intermetallic Zr3Ru2Pd (space group Cmmm), wavelength: 633, thickness: 10 / PBE, from the optical spectrum / free-carrier plasma energy 4.55 eV